Calculated properties

crystal  case  functional  nearest-neighbour Cu–Ni spacing (minimum) [Å]  nearest-neighbour Cu–Al spacing (minimum) [Å]  Bader partial charge on the Cu solute [e]  change in grain boundary normal expansion with respect to the clean boundary [Å]
substitutional Cu on the Ni site at the Σ5(210)[001] symmetric tilt grain boundary of CsCl-type NiAl  areal solute density 2.73 atoms/nm²  r2SCAN  2.46  2.46  -1.11  0.03